rVV10 predicts that Pd in Fm-3m has a density of states within about 0.2 eV of the Fermi level of 2.114 states/eV per atom and a mean Fermi velocity of 2.920 10⁵ m/s.

GGA-PBE gives NiSb2(100) surface in Pnnm (7.8 Å film) a density of states within about 0.2 eV of the Fermi level of 0.598 states/eV per atom.

LDA predicts that CoNi2Si6(100) surface in Immm (7.5 Å film) (remark: doubtful) has a density of states within about 0.2 eV of the Fermi level of 0.238 states/eV per atom.

optB86b-vdW gives GeSiCSn(11-20) surface in R3m (5.6 Å film) a density of states within about 0.2 eV of the Fermi level of 0.443 states/eV per atom.